Computed values

r2SCAN+rVV10 run on YIrI (No. 164), NM calculation finished: volume per atom = 29.2 A^3/atom